Computed values

| crystal | symmetry | system | theory | work function Φ [eV] |
|---|---|---|---|---|
| La2Sc4Ge3O2 | I4/mmm | (101) surface, 4.2 Å film | DFT-PBEsol | 2.55 |